Simulation summary

the gas-phase dissociative electron attachment e⁻ + SiMe2(NH2)2 → SiMe2(NH2)⁻ + NH2 by r²SCAN-D4//ωB97X-D3(BJ) (remark: not checked against measurements) -> reaction threshold energy from thermochemistry at 0 K 3.80 eV
P63mc phase of ZnO incorporating 1.2×10²¹ Zr atoms per cm³ in place of 2.78% of its Zn atoms, periodic charge-neutral doping, pristine r2SCAN lattice constants, SOC not included by DFT-r2SCAN (remark: not checked against measurements) -> energy shift of the top of the valence band on doping, with the cores of the host atoms lined up -0.002 eV, valence-band-edge spectral weight after doping 83 %, percentage contribution of zirconium to the valence band maximum (VBM) 0.1 %, dopant-induced CB edge shift (host-core reference) -0.041 eV, remaining spectral weight at the bottom of the conduction band 97 %, Zr contribution to the conduction band minimum 1.1 %
anatase TiO2 with 1 La for Ti and 1 Ta for Ti in 16 formula units, lowest arrangement found, stress-free, space group C2, the ideal anatase cell's axes a ≤ b by r²SCAN+rVV10 (remark: this method missed its lab check; the cell is polar, so this may be a frozen ferroelectric's response) -> soft-mode frequency ωs in the a direction 249 1/cm, b-axis soft-mode frequency 249 1/cm, soft-mode frequency (E ∥ c) 324 1/cm, fractional soft-mode contribution to ε_ion along a 0.15, soft-mode share of the b-axis lattice permittivity 0.15, c-axis soft-mode contribution normalized to the c-axis ionic dielectric constant 0.19
single O vacancy in the near-interface region of an amorphous Al₂O₃/(2̄01)-oriented β-Ga₂O₃ structure, 1.1 Å into the amorphous Al2O3 from interface 1, total charge +2, reaction: H in the O vacancy + H on a nearby anion → the vacancy + H2 by HISS (remark: one path at one site in one model; the reactants have a lower arrangement; not checked against measurements) -> forward energy barrier 0.51 eV
Ag at the Σ5 (210)[001] symmetric tilt grain boundary in fcc Ir, one solute atom per 0.83 nm² by DFT-r2SCAN (remark: this method missed its lab check) -> minimum segregation energy over all sites, relative to a substitutional site in bulk Ir (negative if bound) -1.04 eV
gaseous MnBr(CO)5⁺, doublet, cation of: bromopentacarbonylmanganese by ωB97X-D3(BJ) (remark: a ground state's spin is unsure) -> zero point energy (ZPE) 1.166 eV
am-Ga₂O₃, Ga atom (bonded to 4 O at 1.85 to 1.88 Å), defect-free, melt-quenched sample 2 by LAK on r²SCAN geometries (remark: such values missed their lab check; a learned potential made the glass) -> NQCC C_Q for Ga-71 -11.4 MHz
H:Si(100)-2×1 with both atoms of every dimer singly terminated, reaction Si-H* + SiHCl3 → Si-Cl* + SiH2Cl2 (ligand's swap with surface hydrogen), simulation cell of area 1.18 nm² by transition-state theory on r²SCAN+rVV10 (remark: not checked against measurements) -> log10 of the rate constant (s⁻¹) for reaction from the adsorbed state at 300 °C -1.3, log10 of the rate constant (s⁻¹) for reaction from the adsorbed state at 400 °C 0.8
aqueous-phase attack of the H₂PO₄⁻ ion that cleaves the Si–N bond of Si(NH₂)₃-NHSiH₃ (a cluster representing silicon nitride), explicit solvation by 3 further H2O, 1 mol dm⁻³ etchant, by an associative mechanism by ωB97M-V/C-PCM//B3LYP-D4 (remark: this method missed its lab check) -> G(reactant complex) − G(separated reactants) at 25 °C 17.5 kJ mol⁻¹, first transition-state free energy referenced to the reactants at infinite separation (silicon–oxygen bond formation, 25 °C) 44.9 kJ mol⁻¹, ΔG for forming the first intermediate, an adduct, from the separate reactants at 25 °C -7.8 kJ mol⁻¹, Gibbs free energy change from the isolated reactants to the second transition state (hydrogen transfer) at 25 °C 6.4 kJ mol⁻¹, second-intermediate free energy referenced to the free reactants (adduct, 25 °C) 8.3 kJ mol⁻¹, Gibbs free energy change from the isolated reactants to transition state 3 (silicon–nitrogen bond scission) at 25 °C 22.9 kJ mol⁻¹
the aqueous cleavage of the Si-N bond of Si(NH2)3-NHSi(CH3)3 (a cluster model of SiCN) by F⁻, 3 further explicit waters, etchant at 1 mol/L, associative path by r²SCAN-D4/SMD//B3LYP-D4 (remark: this method missed its lab check) -> Gibbs free energy of the product complex relative to the separated reactants at 25 °C 2.1 kJ mol⁻¹
amorphous organosilicate dielectric (SiCOH) containing one -CH3 group per silicon atom (simulated as Si₂₂C₂₂O₃₃H₆₆), reaction Si-CH3 + HCl → Si-Cl + CH4 of one molecule with one Si-CH3 bond, scission of one 1.84 Å bond chosen for its low-lying transition state, with 3 O and 1 C around the attacked silicon and 3 H and 1 Si around the leaving carbon, whose other bonds lie 111°, 111° and 112° from it by rev-vdW-DF2 on r²SCAN+rVV10 geometries (remark: not checked against measurements; the glass is a bond-switching model) -> reactant complex energy with respect to the isolated molecule and the empty glass -0.50 eV
Cd interstitial in a-SiO₂, total cell charge +2, mean over cells of the lowest-energy site by DFT-r2SCAN (remark: a learned potential made the glass) -> Cd Bader charge 1.46 e, net spin magnetization 0 Bohr magnetons